Calculated properties

| formula | symmetry | system | method | remark | result |
|---|---|---|---|---|---|
| Ru4GeSi3 | R3 | +2.4% uniaxial strain along [0001] | GGA-PBEsol | - | V/N 13.4 Å³/atom |
| LaGdV2O6 | P4/mmm | - | PBE+U | not the ground state | largest on-site spin moment 6.899 μB |